Computed values

With PBE, we obtain for beta-silver orthovanadate (at 4 GPa) an a-axis length of 4.958 Å, a unit-cell parameter c of 9.752 Å, a density of 6.077 g/cm3, a mean nearest-neighbour (NN) spacing of 1.947 Å and a mean distance between the silver site and the 4 closest atoms of 2.299 Å.
With r²SCAN, we obtain for ScGa [Pm-3m, No. 221] an elastic stiffness coefficient c44 of 73.37 GPa and a ν_VRH of 0.315.
With PET-MAD-S 1.6 (machine-learned potential), we obtain for InAl2BAs4 [R3m, No. 160] an enthalpy of formation of -0.22 eV atom⁻¹.
With mBJ, we obtain for ordered Sn0.5Ge0.25Si0.25O2 [Cmm2, No. 35] an average electron effective mass of 0.30 m_0.
Calculations on V3Co2NiSi3 [P3m1, No. 156] ([1-100] axis strained uniaxially by +1.6%) with LDA yield a net magnetization of 0.00 Bohr magnetons per atom.
With PBEsol, we obtain for NaCr2O4 [Imma, No. 74] (remark: not the ground state; doubtful: the average over energy may be far from the value at the Fermi level itself, and can even change the other way) a mean density of states in a window of roughly ±0.4 eV centred on EF of 0.583 states/eV per atom.
With PET-OMat-S (machine-learned potential), we obtain for ordered Ga0.75Al0.25As [I-42m, No. 121] (+1% biaxial strain parallel to (100)) (remark: without LO-TO splitting) a highest-frequency Γ mode without LO–TO splitting of 339 cm⁻¹.
With r²SCAN, we obtain for hcp zinc metal [P63/mmc, No. 194] ([0001] axis strained uniaxially by +1%) (remark: without LO-TO splitting) a highest-frequency Γ mode without LO–TO splitting of 140 cm⁻¹. When unstrained Zn (hcp, P63/mmc) is measured, the highest zone-centre phonon is 4.57 THz (80 K, Γ3+ mode).
Calculations on ordered In0.5Al0.5SbN2 [P-4m2, No. 115] with MACE-MPA-0 (machine-learned potential) yield an enthalpy of formation of 0.15 eV atom⁻¹.
With RPBE, we obtain for MoAl2 [Cmmm] a mean density of states in a window of roughly ±0.2 eV centred on EF of 0.746 states/eV per atom.
Calculations on wurtzite cadmium(II) selenide (+1.6% biaxial strain parallel to (11-20)) with PET-OMAD-S (machine-learned potential) (remark: without LO-TO splitting) yield a highest-frequency Γ mode without LO–TO splitting of 177 cm⁻¹.
Calculations on a free-standing 2D crystal of CaMg2Br6 with HSE06 yield an IP of 8.17 eV.